DFT results

Calculations on Si diffusion along the (11-23)[1-100] symmetric tilt grain boundary in hcp Ru with r2SCAN meta-GGA (remark: this method missed its lab check) yield a total activation energy for diffusion along [1-100] of 1.64 eV, a total activation energy for diffusion along [11-2-2] of 2.72 eV, a change in diffusion activation energy from bulk to boundary (direction of lowest activation energy) of -2.68 eV and a Q_gb,min − Q_bulk + E_seg of -3.70 eV.